| compound | symmetry | system | method | remark | result | measured |
|---|---|---|---|---|---|---|
| NiAs2S6 | P-31m | - | RPBE | - | calculated band gap 0.00 eV | - |
| Ga3Al3AsP5 | P1 | - | GFN1-xTB (tight binding) | - | volume 22.0 Å³/atom | - |
| ordered Ga₀.₈In₀.₂N | R3̄m, no. 166 | -1% (0001) biaxial strain | HSEsol | - | calculated band gap 1.77 eV | Ga0.8In0.2N (alloy, P63mc): band gap 2.4 eV (film, 298 K, n-type, corrected for Fermi energy using interpolated electron mass, resonant Raman scattering) |
| gallium arsenide | - | - | DFT (PBEsol) | - | calculated smallest direct gap 0.416 eV | band gap 1.42 eV (cubic, direct) |
| rock-salt cadmium telluride | Fm3̄m, no. 225 | - | DFT-LDA | - | bulk modulus 66 GPa | bulk modulus 68.7 GPa (6-coordinate, high-pressure phase) |
| bismuth tantalate | Cmmm, no. 65 | - | r2SCAN meta-GGA | - | energy of formation -2.23 eV/atom | - |
| SnZrPb₂O₆ | I4mm, no. 107 | - | r²SCAN+rVV10 | - | calculated smallest direct gap 3.056 eV | - |
| iron palladium | Pm3̄m, no. 221 | pressure: 1.5 GPa | DFT-LDA | not the ground state | density of states within about 0.2 eV of the Fermi level 1.492 states/eV per atom; mean Fermi velocity 2.673 10⁵ m/s; spin polarisation near the Fermi level -87.18 %; largest spin moment on one atom 2.851 μB | FePd (P4/mmm) at ambient pressure: ordered moment 2.9 μB (for Fe, neutron diffraction) |